Calculated properties

Crystal & Space group & System & Theory & Remark & Result \\
\hline
tetragonal NbSc$_{2}$Zn (110) & P4/mmm & 4.3 Å thick layer & DFT (r2SCAN) & - & WF 3.67 eV \\
hexagonal AgAl$_{3}$Ta$_{2}$ (10-10) & P6$_{3}$/mmc & 9.0 Å thick layer & r²SCAN+SOC & doubtful: it includes the strain energy of another functional's geometry & specific surface energy 2.17 J/m² \\
trigonal Bi$_{2}$SY$_{3}$ & P-3m1 & - & DFT-PBEsol & - & calculated energy gap 0.00 eV \\
tetragonal Ga$_{4}$GeSb$_{2}$Te & I-42m & Bi-for-Sb substitution (Bi$_{Sb}$), 1 of 10 replaced & HLE17 & - & calculated energy gap between occupied and unoccupied states 0.000 eV \\
monoclinic CdHK$_{2}$Sb (010) & P2$_{1}$/m & 9.6 Å thick layer & HSEsol & - & calculated energy gap 1.90 eV \\
tetragonal ordered Hf$_{0.5}$Ti$_{0.5}$FeIrGa & P-4m2 & - & hybrid DFT (HSE06) & - & V/N 13.8 A^3/atom \\
AlVO4 & C2/m & - & PET-MAD-S 1.6 (machine-learned potential) & - & V/N 10.6 A^3/atom \\
orthorhombic ordered Mg$_{0.5}$Zn$_{0.5}$GaAlO$_{4}$ & Imm2 & neutral Mg antisite on the Ga site (Mg$_{Ga}$), supercell of 28 atoms & DFT-PBEsol & - & calculated maximum bandgap in the neighbourhood of the Fermi energy 3.646 eV; calculated energy gap between occupied and unoccupied states 0.000 eV \\
tetragonal Ga$_{5}$Mn & I4/mcm & In-for-Ga substitution (In$_{Ga}$) (9-fold site), 1 of 20 replaced & WC & - & density of states within about 0.4 eV of the Fermi energy 0.583 states/eV per atom; spin polarization near the Fermi level -38.84 %; net spin magnetisation per cell 8.674 μB; maximum site-projected spin moment 2.173 μB \\
tetragonal HgS$_{3}$Sn$_{2}$ (110) & I4/mmm & 11.5 Å thick layer & r²SCAN-L & - & calculated minimum direct energy gap 1.115 eV \\
rhombohedral Ba$_{8}$CuPd$_{3}$ & R-3m & Li-for-Pd substitution (Li$_{Pd}$), 1 of 6 replaced & SOGGA & doubtful: it includes the strain energy of another functional's geometry & energy of substitution 1.69 eV \\
hexagonal NbSe$_{8}$TiW$_{2}$ & P-6m2 & In-for-W substitution (In$_{W}$), with 12.5% indium & optPBE-vdW & - & density of states within about 0.4 eV of the Fermi energy 0.516 states/eV per atom \\
Na3LiH12Si8O24 & P1 & - & DFT (r2SCAN) & - & Γ-point frequency of the computational cell's topmost phonon branch 3676 1/cm; excess enthalpy over a mechanical mixture of Fdd2 NaH$_{3}$Si$_{2}$O$_{6}$ and Fdd2 LiH$_{3}$Si$_{2}$O$_{6}$ 0.262 meV per atom \\
Ge3Si2C & P3m1 & neutral C vacancy, 24-atom cell, from the pure elements & DFT-PBEsol & - & energy of formation -2.23 eV \\
Sc2InS & R-3m & (11-20) surface, 5.3 Å film & DFT (r2SCAN) & - & density of states within about 0.2 eV of the Fermi energy 0.743 states/eV per atom \\
trigonal C$_{4}$NbSiTa$_{2}$ (11-20) & P3m1 & 4.9 Å thick layer & DFT (r2SCAN) & - & WF 4.14 eV \\
monoclinic HgSe$_{3}$Sn$_{2}$ & C2/c & Te-for-Se substitution (Te$_{Se}$) (4-fold site), 1 of 12 replaced & hybrid DFT (HSE06) & - & calculated maximum bandgap in the neighbourhood of the Fermi energy 0.752 eV; calculated energy gap between occupied and unoccupied states 0.752 eV \\
Ca$_{3}$Se$_{4}$Sn & - & film with its surfaces parallel to the (110) planes, roughly 12 Å in thickness, a {100} face of the cubic parent, outermost calcium substituted with magnesium & DFT-PBEsol & - & ionization potential (IP) 4.71 eV \\
monoclinic ordered Mg$_{0.5}$Hg$_{0.5}$Te$_{0.5}$Se$_{0.5}$ & Pm & - & WC & - & ΔE$_{f}$ -0.61 eV atom⁻¹ \\
BaPdGeSi2 & I4mm & neutral palladium vacancy (V(Pd)), pure-element reservoirs, 45-atom supercell & DFT (LDA) & doubtful: it includes the strain energy of another functional's geometry & energy of formation 2.91 eV \\
tetragonal Hf$_{5}$InRu$_{4}$ & P4/mmm & - & PET-OMat-S (machine-learned potential) & - & ΔE$_{f}$ -0.63 eV atom⁻¹ \\
Cu2BSe3 & Cmc21 & (100) surface, 16.4 Å film & DFT-PBEsol & - & calculated energy gap 0.00 eV \\
alpha-Bi$_{2}$Se$_{3}$ & - & K-for-Bi substitution (K$_{Bi}$), 1 of 14 replaced & PET-OMAD-S+D3(BJ) (machine-learned potential) & - & energy of substitution -0.30 eV \\
PdTe$_{8}$TiZr$_{2}$ & - & neutral Te vacancy (V$_{Te}$) (site 6 of 8) in a sheet, supercell of 36 atoms & HSEsol & doubtful: the run may have ended in a false, metastable or unconverged electronic or spin state & calculated maximum bandgap in the neighbourhood of the Fermi energy 0.273 eV; calculated energy gap between occupied and unoccupied states 0.225 eV \\
orthorhombic SiTi (010) & Cmcm & 18.6 Å thick layer & vdW-DF2 & - & specific surface energy 1.55 J/m² \\
orthorhombic Co$_{6}$PdPt$_{5}$ & Immm & - & EAM (force field) & - & V/N 12.9 A^3/atom \\
rhombohedral B$_{6}$LaY$_{2}$ & R-3m & - & r²SCAN-L & - & V/N 12.9 A^3/atom \\
Be4Sn4P4BiSb3 & P1 & - & DFT-PBEsol & - & ΔE$_{f}$ -0.05 eV atom⁻¹ \\
Sn3Ge3Si & P1 & neutral Si vacancy (site 1 of 2), 42-atom cell, from the pure elements & DFT-PBEsol & - & energy of formation 1.19 eV \\
tetragonal CaO$_{4}$W & I4$_{1}$/a & Zr-for-Ca substitution (Zr$_{Ca}$), with 12.5% zirconium & hybrid DFT (HSE06) & - & calculated maximum bandgap in the neighbourhood of the Fermi energy 3.684 eV; calculated energy gap between occupied and unoccupied states 1.402 eV; net spin magnetisation per cell 2 μB; maximum site-projected spin moment 0.425 μB \\
orthorhombic Br$_{2}$O$_{4}$Sn$_{3}$Te & Amm2 & - & MS0 & - & harmonic mean of the directional hole effective masses 0.745 m₀ \\
tetragonal Pd$_{9}$Ta$_{2}$Zn & P4/mmm & - & DFT-PBEsol & - & density of states within about 0.4 eV of the Fermi energy 0.413 states/eV per atom \\